At the r2SCAN level, Ir-193 Mossbauer data on IrNiRh2 (No. 139) shows an Ir Mössbauer isomer shift with respect to iridium metal of 0.72 mm/s.
At the r2SCAN+U+rVV10 level, HI4V (No. 15) shows a theoretical Eg (direct) of 0.78 eV and a theoretical Eg (with SOC) of 0.55 eV.
According to r2SCAN+rVV10, Bi2CaCu (No. 129) has a ρ_calc of 8.57 g/cm^3.
At the r2SCAN level, Ac2CIN3 (No. 65) shows a formation energy from the elements of -1.34 eV per atom.